CaAl4SiN6 (P21) | DFT (r2SCAN) | theoretical band gap: 3.63 eV
Cu9Mg2InSn4Te16 (P-4, No. 81) | DFT (r2SCAN) | formation energy per atom: -0.29 eV atom⁻¹
W10Ge10Si9 (P-4, No. 81) | DFT (r2SCAN) | cell volume per atom: 15.3 Å^3/atom
Mg3WN4 (Pmc21) | r2SCAN+rVV10 | formation energy per atom: -1.08 eV atom⁻¹
Ba8MnFe3S16 (Pm) | r2SCAN+rVV10 (remark: the magnetic order is undecided) | maximum local moment m_max: 3.28 μ_B | magnetization: 0.10 T | absolute value of the spin polarization at EF: 60 % | FM stabilisation energy against the most favourable competing order: -14 meV per magnetic atom
Rb4Sr2ZrNbO7N (P1) | r2SCAN+rVV10 | formation energy per atom: -2.45 eV atom⁻¹
Ac2GaVO6 (I4/m, No. 87) | hybrid DFT (HSE06) | theoretical band gap: 2.90 eV
Hf2CuZnGe2 (Immm, No. 71) | DFT (r2SCAN) | cell volume per atom: 16.3 Å^3/atom
Sr16Ca7NiTiW7O48 (P1, No. 1) | r2SCANh | formation energy per atom: -2.97 eV atom⁻¹
Ti9Fe4Ir3Bi2 (P4mm), (001) surface | DFT (r2SCAN) (remark: on the Bi side of (001), next to Fe) | ΔE‡_diss from H2(g) (r²SCAN): 0.5 eV | energy of the H2 dissociation transition state with the r2SCAN functional: 0.50 eV
AuIn11Si12Se36 (C2) | HSE06+D3 | formation energy per atom: -0.56 eV atom⁻¹
vulcanite CuTe | r2SCAN+D4 | magnetic moment: 0.00 μ_B/atom
Na3Ga3SiSe8 (P4/nbm, No. 125) | r2SCAN+rVV10 | ⟨γ⟩_Wulff: 0.36 J/m^2 | percentage area of the main crystallographic form in the equilibrium habit: 41 % | flatness of the Wulff polyhedron: 1 | Wulff shape elongation: 2.59 | degree of sphericity of the equilibrium crystal habit: 0.85 | formation energy of a 5 nm nanoparticle: -0.837 eV atom⁻¹
BaPbO2 (P2_1/c, No. 14) | DFT (r2SCAN) | formation energy per atom: -2.10 eV atom⁻¹
Ti2TaAu2N2 (P6_3/mmc, No. 194) | DFT (r2SCAN) | shear modulus G: 72 GPa | elastic modulus: 195 GPa
Li2Ti2As2O (I4/mmm, No. 139), face: (0 0 1) | DFT (r2SCAN) | ⟨γ⟩_Wulff: 0.69 J/m^2 | percentage area of the main crystallographic form in the equilibrium habit: 54 % | flatness of the Wulff polyhedron: 2.39 | Wulff shape elongation: 1 | formation energy of a 5 nm nanoparticle: -1.360 eV atom⁻¹ | {001} Wulff area fraction: 54 %